1. Sc4AsTe4 in C2/m: r²SCAN+rVV10 computed band gap in the presence of spin-orbit coupling 0.00 eV
2. SrMgIn3 in I-4m2, (101) surface, ending in half a plane of Sr over Mg and, on the other side, ending in half a plane of Sr over In: DFT (r2SCAN) surface energy γ̄ (mean of top and bottom surfaces) 0.74 J m⁻², mean surface stress (f_xx + f_yy)/2 (tension positive) 0.5 N/m
3. Mo3Se4 in R-3, (11-20) surface, ending in Se over Se: DFT (r2SCAN) out-of-plane displacement of outer selenium atoms (positive away from the slab centre) -0.04 Å
4. Y₂Te₃ (diyttrium tritelluride) in R3̄m, #166, Ca dopant on an Y site (Ca_Y): hybrid DFT (HSE06) charge-state transition level (-/0) referenced to the VBM 0.05 eV, charge-state transition level (-/0) under the CBM 1.46 eV
5. Sc6Ru7Ga16 in Fm-3m, neutral Ga vacancy, site 32f at 0.12 0.12 0.12, Ga-rich: DFT (r2SCAN) ΔE_f without atomic relaxation 1.90 eV, total magnetic moment change ΔM 0.0 μ_B
6. TbTaO₄ (terbium orthotantalate) in C2/c, #15: r²SCAN with HSE06 band edges (remark: only lower bounds) p-type doping limit above the VBM 1.13 eV, n-type doping limit below the CBM 0.48 eV
7. La₆MoO₁₂ in R3̄, #148, native Mo interstitial (Moᵢ): hybrid DFT (HSE06) charge-state transition level (2+/3+) referenced to the VBM 2.59 eV, charge-state transition level (2+/3+) under the CBM 1.13 eV
8. chalcopyrite zinc silicon diarsenide, As-on-Zn antisite defect (As_Zn): r²SCAN with HSE06 band edges number of unpaired electrons per defect of charge +2 1, number of unpaired electrons per defect of charge +1 0.00, number of unpaired electrons per defect of charge 0 1, number of unpaired electrons per defect of charge -1 0.00